Simulation summary

gaseous Al(OH)(Me-amd)2 (name: bis(N,N'-dimethylacetamidinato)(hydroxo)aluminium) was studied in G0W0@ωB97X-D3(BJ)//ωB97X-D3(BJ) (remark: not checked against measurements), where its binding energy of occupied level 20 (counted from the highest, with levels of like energy grouped) equals 22.9 eV, its binding energy of occupied level 21 (counted from the highest, with levels of like energy grouped) equals 23.7 eV, its binding energy of occupied level 22 (counted from the highest, with levels of like energy grouped) equals 26.4 eV, its binding energy of occupied level 23 (counted from the highest, with levels of like energy grouped) equals 28.6 eV and its binding energy of occupied level 24 (counted from the highest, with levels of like energy grouped) equals 29.1 eV.
gaseous SiPh(OMe)3 (name: trimethoxy(phenyl)silane) was studied in G0W0@ωB97X-D3(BJ)//ωB97X-D3(BJ) (remark: not checked against measurements), where its binding energy of occupied level 20 (counted from the highest, with levels of like energy grouped) equals 22.5 eV, its binding energy of occupied level 21 (counted from the highest, with levels of like energy grouped) equals 23.4 eV, its binding energy of occupied level 22 (counted from the highest, with levels of like energy grouped) equals 26.3 eV, its binding energy of occupied level 23 (counted from the highest, with levels of like energy grouped) equals 30.8 eV and its binding energy of occupied level 24 (counted from the highest, with levels of like energy grouped) equals 31.6 eV.
Within G0W0@ωB97X-D3(BJ)//ωB97X-D3(BJ), gaseous InCl2(dmae) (name: dichloro(2-dimethylaminoethoxo)indium) (remark: not checked against measurements) is found to have a binding energy of occupied level 20 (counted from the highest, with levels of like energy grouped) of 23.6 eV, a binding energy of occupied level 21 (counted from the highest, with levels of like energy grouped) of 24.2 eV, a binding energy of occupied level 22 (counted from the highest, with levels of like energy grouped) of 24.3 eV, a binding energy of occupied level 23 (counted from the highest, with levels of like energy grouped) of 24.8 eV, a binding energy of occupied level 24 (counted from the highest, with levels of like energy grouped) of 25.1 eV and a binding energy of occupied level 25 (counted from the highest, with levels of like energy grouped) of 25.3 eV.